At the r²SCAN + T-matrix and Boltzmann transport level, a Ge atom occupying a C lattice site (Ge_C) in β-SiC (1 × 10^20 defects per cm^3, each with charge +2 and 2 unpaired electrons, no phonon scattering by free carriers) (remark: this method missed its lab check on dopants that give free carriers; the defect's scattering is probably a little low; leaves out scattering by the defect's spin or reorientation; rough, as its electronic state depends on the k-points) shows a mean phonon-defect scattering rate τ⁻¹ at a frequency of 2 THz of 0.76 ns⁻¹, a mean phonon-defect scattering rate τ⁻¹ at a frequency of 3 THz of 6.6 ns⁻¹, a mean phonon-defect scattering rate τ⁻¹ at a frequency of 4 THz of 93 ns⁻¹, a mean phonon-defect scattering rate τ⁻¹ at a frequency of 6 THz of 170 ns⁻¹, a mean phonon-defect scattering rate τ⁻¹ at a frequency of 8 THz of 180 ns⁻¹ and a mean phonon-defect scattering rate τ⁻¹ at a frequency of 12 THz of 130 ns⁻¹.